Computed values

phonons at Γ and the response to a field (r2SCAN+rVV10) run on CaTl2Te2 [R-3m], temperature: 600, bands: hse06, carriers: holes, doping: 19 finished: static dielectric constant used in AMSET = 18.8, effective energy of the polar optical phonons = 16 meV